Computed values

[r2SCAN+D4] 1T-hafnium(IV) sulfide: minimum principal component of κ_ph(300 K) from the BTE at the r²SCAN level = 2.00 W m-1 K-1, average relative linewidth ⟨Γ/ω⟩ at 300 K from the r2SCAN phonon Boltzmann equation = 2.9 %, κ_lat anisotropy (most conductive over least conductive direction) at T = 300 K in r2SCAN with a dispersion correction = 9.4, κ-weighted median phonon MFP (r2SCAN, BTE, 300 K) = 84.8 nm, mean κ_lat at 300 K with no phonon–isotope scattering (r2SCAN phonon BTE) = 13.21 W m-1 K-1, κ_lat along the highest-conductivity axis (T = 300 K, r2SCAN+rVV10) = 18.7 W m-1 K-1